DFT-PBEsol predicts that HgNa2SiTe4 (space group No. 121) has an E_f of -0.34 eV atom⁻¹.
DFT (LDA) gives Zn6ZrMg2 (space group No. 191) an E_f of -0.18 eV atom⁻¹.
LAK predicts that Pb3W4La2SiC2 (space group No. 107) (remark: doubtful: it includes the strain energy of another functional's geometry) has an E_f of 0.22 eV atom⁻¹.
PET-OMat-S (machine-learned potential) gives Ga2Ti3Zr3P (space group No. 189) an E_f of -0.74 eV atom⁻¹.
OFR2 gives GaCuRhCa2 (space group No. 44) an E_f of -0.45 eV atom⁻¹.
DFT (r2SCAN) gives Al4GaInN2As4 (space group No. 8) an E_f of -0.43 eV atom⁻¹.
r2SCAN+SOC predicts that SnThTl2S4 (space group No. 10) has an E_f of -1.11 eV atom⁻¹.
DFT (LDA) predicts that KAg3ZrSe4 (space group P-43m) has an E_f of -0.69 eV atom⁻¹.